formula, space group, system, functional, valence band maximum below the vacuum level [eV]
Al2PAs, P3m1, "(11-20) surface, 4.0 Å film", HSE06@PBE, 6.28